Relaxed structures from a DFT study of Si on Hf's site next to Y on Hf's site in HfSiO4 (I41/amd)

They can include metastable forms, forms that only their symmetry keeps from distorting, and reference structures, such as a clean host or a free molecule. Many lattices were held, and may come from another functional. Learned potentials proposed many of the starting structures, and made any amorphous part.

A supercell with the defect (14 Hf, 64 O, 17 Si and 1 Y atoms, charge -2, net moment 1 μB), relaxed in r2SCAN:
96
Lattice="-6.5812 -6.5812 -5.9708 -6.5812 6.5812 5.9708 -6.5812 6.5812 -5.9708" pbc="T T T"
O -13.077 0.583 -10.853
Si -13.154 1.726 -9.672
O -14.379 1.572 -8.62
O -11.946 1.587 -8.593
Hf -9.87 1.637 -8.204
O -9.859 -2.861 -7.793
O -9.839 -0.425 -7.776
O -16.434 3.715 -7.801
O -9.876 3.712 -7.804
O -13.163 3.701 -7.168
Si -9.865 -1.653 -6.718
Hf -13.157 1.64 -6.692
Si -16.406 4.932 -6.725
Si -9.912 4.932 -6.727
O -11.069 1.65 -6.299
O -8.649 1.659 -6.316
O -11.087 -1.66 -5.651
O -15.184 4.922 -5.664
O -11.134 4.923 -5.665
O -8.67 -1.636 -5.626
O -17.572 4.961 -5.62
O -8.745 4.958 -5.623
Hf -6.577 -1.686 -5.285
Si -9.851 1.649 -5.231
Hf -13.161 4.931 -5.214
Y -6.582 4.88 -5.176
O -13.125 0.442 -4.828
O -6.568 0.364 -4.816
O -6.561 2.74 -4.811
O -13.124 2.864 -4.829
O -13.197 7.025 -4.802
O -6.55 -3.551 -4.576
O -9.831 0.425 -4.172
O -9.834 2.864 -4.157
O -16.437 7.002 -4.13
O -9.904 7.012 -4.127
Hf -9.841 -1.654 -3.742
Si -6.555 1.555 -3.719
Si -13.157 1.655 -3.718
Hf -16.448 4.912 -3.729
Hf -9.88 4.943 -3.735
Si -13.176 8.244 -3.732
O -7.815 -1.588 -3.282
O -5.341 -1.583 -3.277
O -14.372 4.935 -3.325
O -11.948 4.958 -3.33
O -7.842 4.951 -3.209
O -5.326 4.953 -3.206
O -14.486 1.631 -2.86
O -11.874 1.618 -2.754
O -7.789 1.604 -2.654
O -14.397 8.258 -2.67
O -11.945 8.255 -2.679
O -5.359 1.603 -2.623
Hf -9.887 1.634 -2.283
Si -6.579 -1.636 -2.244
Hf -3.212 1.635 -2.204
Si -6.584 4.934 -2.199
Si -13.158 4.96 -2.229
Hf -9.875 8.218 -2.245
O -9.861 -0.438 -1.838
O -3.316 -0.448 -1.841
O -9.905 3.697 -1.808
O -9.892 6.143 -1.811
O -13.169 6.248 -1.235
O -13.167 10.305 -1.243
O -6.59 -0.44 -1.139
O -6.594 3.71 -1.138
O -13.133 3.828 -1.114
O -6.583 6.144 -1.119
Hf -6.586 1.637 -0.744
Si -9.873 4.922 -0.744
Hf -13.153 8.243 -0.746
Si -12.842 1.196 -0.53
O -2.133 1.566 -0.364
O -11.074 8.232 -0.359
O -11.138 1.493 -0.329
O -8.709 1.65 -0.343
O -4.567 1.661 -0.275
O -8.655 8.229 -0.321
O -11.068 4.947 0.346
O -8.651 4.92 0.328
Si -3.294 1.631 0.733
Si -9.88 8.227 0.749
Si -9.894 1.614 0.753
Hf -6.578 4.956 0.751
O -6.621 2.881 1.173
O -9.935 2.85 1.798
O -3.262 2.849 1.825
O -9.923 6.995 1.791
O -9.925 9.454 1.8
Hf -9.894 4.955 2.236
O -5.347 4.955 2.636
O -7.79 5.01 2.665
Si -6.553 4.97 3.714
O -6.452 6.224 4.773

A supercell with the defect (14 Hf, 64 O, 17 Si and 1 Y atoms, charge -2, net moment 1 μB), relaxed in HSE06:
96
Lattice="-6.5812 -6.5812 -5.9708 -6.5812 6.5812 5.9708 -6.5812 6.5812 -5.9708" pbc="T T T"
O -13.074 0.585 -10.854
Si -13.153 1.73 -9.673
O -14.376 1.578 -8.621
O -11.947 1.591 -8.592
Hf -9.869 1.638 -8.203
O -9.86 -2.858 -7.797
O -9.841 -0.428 -7.778
O -16.434 3.718 -7.802
O -9.875 3.713 -7.804
O -13.161 3.705 -7.165
Si -9.866 -1.653 -6.719
Hf -13.157 1.641 -6.691
Si -16.405 4.932 -6.724
Si -9.911 4.93 -6.726
O -11.067 1.65 -6.302
O -8.652 1.659 -6.317
O -15.185 4.923 -5.663
O -11.131 4.923 -5.662
O -11.085 -1.661 -5.649
O -8.673 -1.638 -5.625
O -17.569 4.959 -5.618
O -8.746 4.955 -5.62
Hf -6.576 -1.688 -5.288
Si -9.852 1.649 -5.232
Hf -13.161 4.932 -5.214
Y -6.581 4.876 -5.175
O -13.125 0.444 -4.833
O -6.569 0.365 -4.817
O -6.562 2.738 -4.813
O -13.126 2.861 -4.831
O -13.199 7.028 -4.804
O -6.546 -3.55 -4.581
O -9.832 0.428 -4.17
O -9.837 2.861 -4.155
O -16.437 7.004 -4.128
O -9.904 7.014 -4.124
Hf -9.839 -1.655 -3.742
Si -6.556 1.554 -3.72
Si -13.158 1.653 -3.719
Hf -16.448 4.91 -3.729
Hf -9.878 4.943 -3.735
Si -13.177 8.245 -3.732
O -7.814 -1.593 -3.282
O -5.341 -1.585 -3.277
O -14.369 4.938 -3.327
O -11.95 4.962 -3.334
O -7.838 4.95 -3.213
O -5.329 4.951 -3.21
O -14.487 1.629 -2.862
O -11.877 1.614 -2.752
O -7.788 1.605 -2.654
O -14.394 8.258 -2.667
O -11.948 8.256 -2.677
O -5.363 1.604 -2.622
Hf -9.889 1.633 -2.286
Si -6.578 -1.637 -2.244
Hf -3.206 1.635 -2.202
Si -6.583 4.934 -2.199
Si -13.157 4.967 -2.231
Hf -9.876 8.218 -2.245
O -3.314 -0.452 -1.842
O -9.861 -0.441 -1.84
O -9.904 3.699 -1.811
O -9.889 6.14 -1.813
O -13.169 6.252 -1.235
O -13.166 10.308 -1.239
O -6.591 -0.442 -1.138
O -6.594 3.714 -1.136
O -13.131 3.841 -1.114
O -6.582 6.142 -1.118
Hf -6.587 1.637 -0.745
Si -9.872 4.921 -0.744
Hf -13.153 8.243 -0.745
Si -12.83 1.187 -0.527
O -2.148 1.568 -0.366
O -11.072 8.233 -0.361
O -11.135 1.491 -0.327
O -8.713 1.65 -0.346
O -4.574 1.66 -0.273
O -8.657 8.229 -0.324
O -11.064 4.947 0.347
O -8.653 4.92 0.329
Si -3.303 1.631 0.735
Si -9.88 8.227 0.748
Si -9.891 1.614 0.755
Hf -6.578 4.955 0.75
O -6.622 2.879 1.172
O -9.933 2.847 1.8
O -3.267 2.846 1.828
O -9.921 6.996 1.791
O -9.922 9.452 1.8
Hf -9.895 4.957 2.236
O -5.349 4.954 2.633
O -7.786 5.01 2.664
Si -6.552 4.968 3.713
O -6.447 6.218 4.777

A supercell with the defect (14 Hf, 64 O, 17 Si and 1 Y atoms, charge -2, net moment 1 μB), relaxed in PBEsol:
96
Lattice="-6.5812 -6.5812 -5.9708 -6.5812 6.5812 5.9708 -6.5812 6.5812 -5.9708" pbc="T T T"
O -13.092 0.575 -10.852
Si -13.154 1.724 -9.671
O -14.378 1.58 -8.604
O -11.943 1.59 -8.583
Hf -9.87 1.637 -8.205
O -9.857 -2.867 -7.801
O -9.839 -0.425 -7.786
O -16.434 3.713 -7.811
O -9.875 3.709 -7.812
O -13.161 3.703 -7.156
Si -9.864 -1.655 -6.718
Hf -13.157 1.64 -6.693
Si -16.408 4.931 -6.723
Si -9.909 4.93 -6.724
O -11.073 1.65 -6.307
O -8.649 1.657 -6.324
O -15.184 4.922 -5.651
O -11.133 4.922 -5.651
O -11.088 -1.663 -5.639
O -8.665 -1.636 -5.618
O -17.578 4.955 -5.61
O -8.738 4.953 -5.612
Hf -6.575 -1.676 -5.277
Si -9.853 1.648 -5.228
Hf -13.16 4.929 -5.211
Y -6.579 4.896 -5.182
O -13.129 0.437 -4.836
O -6.572 0.373 -4.824
O -6.567 2.756 -4.819
O -13.13 2.864 -4.839
O -13.187 7.02 -4.812
O -6.551 -3.556 -4.6
O -9.833 0.421 -4.16
O -9.835 2.865 -4.145
O -16.443 7.001 -4.122
O -9.892 7.009 -4.121
Hf -9.845 -1.654 -3.741
Si -6.564 1.568 -3.718
Si -13.161 1.653 -3.72
Hf -16.448 4.915 -3.729
Hf -9.876 4.939 -3.734
Si -13.17 8.24 -3.73
O -7.815 -1.589 -3.295
O -5.341 -1.583 -3.292
O -14.373 4.93 -3.329
O -11.946 4.952 -3.335
O -7.842 4.951 -3.219
O -5.322 4.952 -3.217
O -14.491 1.63 -2.846
O -11.878 1.623 -2.746
O -14.394 8.252 -2.659
O -11.939 8.251 -2.666
O -7.795 1.611 -2.638
O -5.362 1.61 -2.614
Hf -9.897 1.633 -2.272
Si -6.578 -1.634 -2.243
Hf -3.224 1.634 -2.213
Si -13.156 4.946 -2.223
Si -6.582 4.934 -2.201
Hf -9.872 8.218 -2.244
O -9.861 -0.438 -1.846
O -3.315 -0.447 -1.848
O -9.903 3.698 -1.818
O -9.89 6.148 -1.82
O -13.168 6.235 -1.214
O -13.166 10.306 -1.232
O -6.589 -0.436 -1.13
O -6.59 3.708 -1.127
O -13.131 3.803 -1.101
O -6.581 6.146 -1.111
Hf -6.585 1.638 -0.739
Si -9.872 4.923 -0.744
Hf -13.155 8.246 -0.744
Si -12.916 1.256 -0.543
O -2.091 1.559 -0.375
O -11.079 8.234 -0.366
O -11.152 1.511 -0.343
O -8.707 1.65 -0.346
O -4.541 1.657 -0.297
O -8.655 8.229 -0.328
O -8.649 4.919 0.338
O -11.069 4.95 0.355
Si -9.909 1.616 0.749
Si -3.269 1.627 0.729
Hf -6.577 4.954 0.753
Si -9.883 8.227 0.75
O -6.61 2.878 1.163
O -3.25 2.849 1.829
O -9.936 2.852 1.812
O -9.927 6.993 1.805
O -9.927 9.454 1.815
Hf -9.89 4.949 2.236
O -5.348 4.958 2.63
O -7.794 5.004 2.653
Si -6.559 4.979 3.719
O -6.48 6.235 4.783

A supercell with the defect (14 Hf, 64 O, 17 Si and 1 Y atoms, charge -2, net moment 1 μB), relaxed in RPBE:
96
Lattice="-6.5812 -6.5812 -5.9708 -6.5812 6.5812 5.9708 -6.5812 6.5812 -5.9708" pbc="T T T"
O -13.108 0.561 -10.838
Si -13.156 1.718 -9.669
O -14.382 1.578 -8.611
O -11.94 1.585 -8.594
Hf -9.869 1.638 -8.207
O -9.855 -2.87 -7.789
O -9.84 -0.421 -7.776
O -16.437 3.71 -7.801
O -9.871 3.707 -7.803
O -13.161 3.698 -7.167
Si -9.865 -1.654 -6.717
Hf -13.157 1.641 -6.689
Si -16.412 4.932 -6.723
Si -9.906 4.93 -6.724
O -11.075 1.653 -6.296
O -8.644 1.656 -6.317
O -15.184 4.921 -5.661
O -11.134 4.92 -5.661
O -11.092 -1.663 -5.647
O -8.662 -1.636 -5.629
O -17.587 4.957 -5.622
O -8.73 4.957 -5.624
Hf -6.576 -1.684 -5.285
Si -9.85 1.648 -5.228
Hf -13.16 4.93 -5.211
Y -6.58 4.892 -5.18
O -13.13 0.437 -4.822
O -6.571 0.367 -4.815
O -6.566 2.758 -4.807
O -13.133 2.869 -4.83
O -13.184 7.019 -4.803
O -6.553 -3.573 -4.613
O -9.829 0.417 -4.171
O -9.822 2.87 -4.157
O -16.444 6.999 -4.133
O -9.888 7.006 -4.132
Hf -9.846 -1.653 -3.74
Si -6.562 1.564 -3.716
Si -13.156 1.659 -3.715
Hf -16.449 4.917 -3.73
Hf -9.874 4.939 -3.735
Si -13.169 8.242 -3.731
O -7.817 -1.595 -3.288
O -5.339 -1.591 -3.284
O -14.376 4.93 -3.321
O -11.942 4.95 -3.325
O -7.843 4.952 -3.212
O -5.32 4.955 -3.21
O -14.483 1.64 -2.841
O -11.866 1.637 -2.763
O -14.396 8.254 -2.67
O -11.935 8.253 -2.676
O -7.795 1.609 -2.644
O -5.354 1.608 -2.623
Hf -9.899 1.636 -2.269
Si -6.578 -1.636 -2.244
Hf -3.217 1.635 -2.212
Si -13.157 4.937 -2.222
Si -6.581 4.934 -2.2
Hf -9.872 8.219 -2.244
O -9.86 -0.433 -1.835
O -3.315 -0.442 -1.837
O -9.903 3.697 -1.809
O -9.89 6.153 -1.809
O -13.167 6.231 -1.223
O -13.166 10.309 -1.236
O -6.587 -0.433 -1.14
O -6.588 3.704 -1.138
O -13.137 3.783 -1.115
O -6.582 6.15 -1.118
Hf -6.582 1.639 -0.74
Si -9.871 4.924 -0.744
Hf -13.154 8.246 -0.743
Si -12.948 1.261 -0.516
O -2.059 1.558 -0.359
O -11.082 8.234 -0.356
O -11.173 1.518 -0.329
O -8.709 1.653 -0.335
O -4.528 1.659 -0.291
O -8.652 8.231 -0.317
O -8.645 4.918 0.329
O -11.073 4.951 0.343
Si -9.92 1.619 0.745
Si -3.253 1.628 0.728
Hf -6.578 4.957 0.757
Si -9.883 8.228 0.751
O -6.607 2.883 1.172
O -9.941 2.857 1.801
O -3.241 2.854 1.817
O -9.923 6.991 1.796
O -9.93 9.457 1.807
Hf -9.889 4.948 2.236
O -5.346 4.964 2.646
O -7.798 5.008 2.665
Si -6.562 4.989 3.726
O -6.495 6.252 4.778
